Calculated properties

r²SCAN+SOC predicts that the Ag8Cu(0001) surface (R-3, #148) (13.8 Å thick) (remark: doubtful: it includes the strain energy of another functional's geometry) has a specific surface energy of 0.93 J m⁻².